r2SCAN+rVV10 run on RuCp2 adsorbed on bare cubic TaN(100), distorted, coverage 0.65 × 10¹⁴ cm⁻², molecular state (remark: the thin slab distorts; the surface is metastable, as it has a lower form) finished: shortest interfacial C-Ta bond, adsorbate C to substrate Ta = 3.03 Å, maximum adsorption-induced C–C bond length change = 0.010 Å
rev-vdW-DF2 run on CN adsorbed on Al-terminated Al3Ta(110) finished: nearest-neighbour C_ads–Ta_surf distance = 2.03 Å, nearest-neighbour C_ads–Al_surf distance = 2.14 Å, nearest-neighbour N_ads–Al_surf distance = 2.04 Å, d_C–N of the adsorbed species = 1.27 Å